Calculated properties

gaseous LaCl2(NCO)⁺, doublet, cation of: dichloro(isocyanato)lanthanum by ωB97X-D3(BJ) -> distance from the La centre to the nearest ligand Cl atom 2.504 angstrom, longest center-to-ligand La–Cl distance 2.606 angstrom, distance between La and N 2.401 angstrom, Cl-La-Cl bond angle 111 degrees, minimum bond angle θ(Cl–La–N) 62 degrees, largest Cl–La–N bond angle 109 degrees
gaseous LaCl3(NHMe2)⁺, doublet, in loosely held pieces, cation of: trichloro(dimethylamine)lanthanum by ωB97X-D3(BJ) -> shortest lanthanum–chlorine distance 2.562 angstrom, distance between La and N 4.006 angstrom